Calculated properties

The adsorbed product of the step O-HfCl3* + H2S → O-HfCl2(SH)* + HCl (earlier: HfCl4 binds at O-H and loses Cl as HCl) on α-cristobalite SiO2(101) with 4.9 single silanols per nm² (coverage 0.61 per nm²) was studied in r2SCAN on r2SCAN+rVV10 geometries (remark: the product may have lower forms), where its shift of the vacuum level by the adsorbate (relative to the adsorbate-free surface) equals 0.48 eV.